First-principles data

## elementary step NH₃* ⟶ NH₂* + H* on a Ru(0001) surface precovered with 1,5-cyclooctadiene at 1.3 nm⁻², 1.59 nm² cell, cod: 1,5-cyclooctadiene
harmonic transition-state theory on optB88-vdW//rev-vdW-DF2 results
remark: the same calculation in rev-vdW-DF2 missed its lab check on clean surfaces' barriers; any barrier to entering the layer is left out
log10 of the reactive sticking probability at 300 °C, assuming no blocking by the layer: -4.6